Simulation summary

We ran LDA on trigonal Mo4S3SeTe4 (P3m1, #156) (remark: doubtful: it includes the strain energy of another functional's geometry) and found that its formation energy is -0.38 eV per atom.